With AM05, we obtain for Ta3W5 in Cmmm a heat of formation of -0.09 eV atom⁻¹. With optB86b-vdW, we obtain for GaCuPt$_{2}$ in I4/mmm, tetragonal (remark: doubtful: it includes the strain energy of another functional's geometry) a heat of formation of -0.48 eV atom⁻¹. Calculations on Au$_{2}$BaSiSe$_{4}$ in I222, orthorhombic with MS-PBEl (remark: doubtful: it includes the strain energy of another functional's geometry) yield a heat of formation of -0.75 eV atom⁻¹. With WC, we obtain for In$_{2}$Ni$_{2}$Co in P3m1, trigonal (remark: doubtful: it includes the strain energy of another functional's geometry) a heat of formation of 0.08 eV atom⁻¹. With PBEsol, we obtain for PdRb$_{2}$Cl$_{2}$FBr in Amm2, orthorhombic a heat of formation of -1.58 eV atom⁻¹. With PBEsol, we obtain for InMnAgS$_{3}$ in P1, triclinic a heat of formation of -0.45 eV atom⁻¹. With r²SCAN+rVV10, we obtain for PtHf$_{3}$Se$_{8}$ in P$\bar{3}$m1, trigonal (remark: doubtful: it includes the strain energy of another functional's geometry) a heat of formation of -1.28 eV atom⁻¹. With RPA@r²SCAN, we obtain for CrB-type NbB in Cmcm, orthorhombic a heat of formation of -0.84 eV atom⁻¹.